DFT results

Calculations on the gas-phase reaction Zr(OiPr)4 + H2O → Zr(OH)(OiPr)3 + iPrOH with PBE0-D3(BJ) yield a modulus of the imaginary harmonic frequency of the transition structure of 793 1/cm, a transition-state O-H bond length (bond being broken) of 1.213 Å, a transition-state Zr-O bond length (bond being broken) of 2.198 Å, a R$_{TS}$(O-H) for bond formation of 1.187 Å and a R$_{TS}$(Zr-O) for bond formation of 2.222 Å.

With r²SCAN on HSE06 geometries, we obtain for Zn on Si's site next to interstitial Cu in diamond cubic Si (Fd-3m) (charge 0, spin 1/2, about Cs symmetry, nucleus: Zn with 4 Si at 2.27 to 2.55 Å and 1 Cu at 2.32 Å, part of the defect, 2.55 Å from the atom with the most spin) a spin-up minus spin-down electron count in the atom's Voronoi cell of 0.082 electrons.

Calculations on initially bare MgO(100), after adsorbing 8.5 HF per nm² (1.41 nm² cell) with r²SCAN+rVV10 (remark: a rebuilt layer, which a real surface needn't reach; from a provisional projection) yield a mean O–Mg back-bond ICOHP on the unmodified surface (bonds that stay intact, surface O later lifted and bonded to 2 added H) of -1.41 eV and a bond-averaged ICOHP after modification between a lifted surface O bound to 2 added H and the Mg neighbours to which it is still back-bonded of -1.39 eV.

Calculations on the reaction [C5H4N]* + Ru(tmm)(CO)3 → [C5H4N]Ru(tmm)(CO)2* + CO (Ru(tmm)(CO)3 = tricarbonyl(trimethylenemethane)ruthenium) at a full inhibitor layer of pyridine (bound by pyridine → C5H4N* + H*; 3.8 per nm²), less one molecule per cell, on clean C54-TiSi$_{2}$(001) (lateral cell area 1.57 nm², under 10 Pa of gas) with transition-state theory on r²SCAN+rVV10 (remark: not checked against measurements; a structure isn't fully relaxed; an upper limit; from a constrained structure, not a true saddle; the final products' energy is unknown; the slab has a lower form; the true top may be higher; with estimated vibrations) yield a base-10 logarithm of the per-site net rate in s⁻¹ at 150 °C, assuming no competing reactions of -25.9, a base-10 logarithm of the per-site net rate in s⁻¹ at 250 °C, assuming no competing reactions of -21.4 and a base-10 logarithm of the per-site net rate in s⁻¹ at 350 °C, assuming no competing reactions of -18.3.

With transition-state theory on PBE0-D3(BJ), we obtain for the gas-phase reaction TiCp2(OiPr)2 → TiCp2H(OiPr) + Me2CO (remark: not checked against measurements) a log10 of the first-order rate coefficient at the high-pressure limit, in s⁻¹, at 200 °C of -9.1, a log10 of the first-order rate coefficient at the high-pressure limit, in s⁻¹, at 300 °C of -5.2 and a log10 of the first-order rate coefficient at the high-pressure limit, in s⁻¹, at 400 °C of -2.5.

Calculations on silver at the gallium position in monoclinic InGaZnO$_{4}$ (IGZO) (P2/m) (Ga and Zn ordered in rows, charge -2, atom: Zn with 5 O at 1.98 to 2.06 Å, 3.1 Å from the defect) with r2SCAN yield a net Bader charge on Zn in the ground state of 1.34 e and a Zn Bader charge variation ΔQ with respect to the perfect lattice of 0.01 e.

Calculations on the gas-phase dissociative ionization e⁻ + SiMe2(OSiMe3) → SiMe(OSiMe3) + CH3⁺ + 2 e⁻ with B2GP-PLYP-D3(BJ)//ωB97X-D3(BJ) (remark: not checked against measurements) yield a thermochemical threshold at 0 K of 12.08 eV.

Calculations on a shorted capacitor of polar (Pca21) Hf0.5Zr0.5O2 (111) between Ru(0001) electrodes (6 cation planes thick, ordered alloy, hcp Ru strained to fit the film, abrupt single-domain model, polarization counted from cubic fluorite, polarized from bottom to top, with one added H atom just above cation plane 5 from the bottom (by its place in the cubic fluorite), one per 45 Å², neutral cell, planes counted from the interface that the polarization points away from) with r²SCAN+rVV10 (remark: not checked against measurements) yield a band shift due to the defect at cation plane 1, relative to E$_{F}$ of -0.03 eV, a band shift due to the defect at cation plane 2, relative to E$_{F}$ of -0.08 eV, a band shift due to the defect at cation plane 3, relative to E$_{F}$ of -0.15 eV, a band shift due to the defect at cation plane 4, relative to E$_{F}$ of -0.21 eV, a band shift due to the defect at cation plane 5, relative to E$_{F}$ of -0.29 eV and a band shift due to the defect at cation plane 6, relative to E$_{F}$ of -0.12 eV.

Calculations on the reaction Mo(NMe2)4 → Mo(NMe2)3* + NMe2* (Mo(NMe2)4 = tetrakis(dimethylamido)molybdenum) on bare Pt(111) surface (lateral cell area 1.07 nm², under 10 Pa of gas) with transition-state theory on rev-vdW-DF2//r²SCAN+rVV10 (remark: this method missed its lab check on sticking probabilities; a higher saddle may lie on the way; crowded by its periodic images; its electronic state is in doubt; other bonds change too) yield a log10 of the forward rate constant from the adsorbed state (s⁻¹) at 250 °C of 7.2.

Calculations on Br-substituted Al$_{3}$Ta(110) (Al-terminated, one Al → Br, site depth 4.0 Å) with rev-vdW-DF2 yield a Br z-coordinate relative to the top atoms of the clean slab (positive towards vacuum) of -3.87 Å, an off-site displacement of Br of 0.10 Å, a shortest Br–Ta distance of 2.61 Å, a shortest Br–Al distance of 2.92 Å, a Bader net atomic charge Q(Br) of -0.91 e and a largest atomic displacement in the host lattice of 0.10 Å.

Calculations on the reaction SiH2N(CH3)2* → SiHN(CH3)2* + H* on Sc/Si-terminated ScSi(010) (axes c < a < b) with harmonic transition-state theory on r²SCAN+rVV10//rev-vdW-DF2 (remark: the same calculation in rev-vdW-DF2 missed its lab check on barriers; the program warned about an electronic state) yield a 200 °C forward rate constant, log10(k/s⁻¹) of 9.9, a 300 °C forward rate constant, log10(k/s⁻¹) of 10.3, a 400 °C forward rate constant, log10(k/s⁻¹) of 10.5 and a 300 °C reverse rate constant per site at unit coverages, log10(k/s⁻¹) of 8.3.

Calculations on SiF(CH$_{3}$)$_{2}$* → SiFCH$_{3}$* + CH$_{3}$* on Ir(111) with harmonic transition-state theory on r²SCAN+rVV10//rev-vdW-DF2 (remark: the same calculation in rev-vdW-DF2 missed its lab check on barriers) yield a 200 °C forward rate constant, log10(k/s⁻¹) of 10.0, a 300 °C forward rate constant, log10(k/s⁻¹) of 10.4, a 400 °C forward rate constant, log10(k/s⁻¹) of 10.6 and a 300 °C reverse rate constant per site at unit coverages, log10(k/s⁻¹) of 5.0.

With r2SCAN, we obtain for an O atom (bonded to 4 Zn; 3.35 Å from the defect) at an O vacancy holding one H (charge +1; as H on metal; the missing O was bonded to 1 In, 1 Ga and 2 Zn; nearest metals Zn at 1.9 Å, Zn at 2.0 Å, Ga at 2.9 Å, Ga at 3.0 Å and In at 3.7 Å) in amorphous In-Ga-Zn oxide (In:Ga:Zn = 4:2:3) (remark: not checked against measurements; a learned potential made the glass; includes a lasting rearrangement of the glass; without the cell's charged background, about 0.2 eV higher per unit of positive charge; with the core hole its sign may differ) an initial-state chemical shift of the O 1s binding energy from its mean in the defect-free film of 0.16 eV and a ΔE$_{B}$(O 1s, initial state) with respect to the same site in the defect-free cell of 0.00 eV.

With PBEsol on HSE06 geometries, we obtain for an aluminum antisite on the nitrogen site in wurtzite aluminum nitride (P6$_{3}$mc) (charge +3, spin 1/2, about C1 symmetry, nucleus: Al with 3 N at 1.79 to 1.94 Å and 1 Al at 2.31 Å, 2.31 Å from the atom with the most spin) (remark: this charge is never the stable one) a ²⁷Al quadrupolar coupling constant of -18.0 MHz and a spin-up minus spin-down electron count in the atom's Voronoi cell of 0.166 electrons.

Calculations on a Zn atom (bonded to 5 O at 1.92 to 2.44 Å) in amorphous In-Ga-Zn-O (In:Ga:Zn = 1:1:2) (pristine structure from quench run 2) with LAK on r²SCAN geometries (remark: such values missed their lab check; a learned potential made the glass) yield a nuclear quadrupole coupling constant C_Q of ⁶⁷Zn of 21.7 MHz.

With PBEsol ΔSCF on r²SCAN+rVV10 geometries, we obtain for an F atom (bonded to Si) of intact adsorbed SiF4 on clean (110) surface of RuAl (θ = 1.00 nm⁻²) (remark: its lab check passed, but had no case like this; partly dissociated, with a bond stretched by over 18%; at best metastable, as a reacted form is lower) a F 1s core-electron binding energy (CEBE) from E$_{F}$ on a scale anchored to one measured line of 685.52 eV.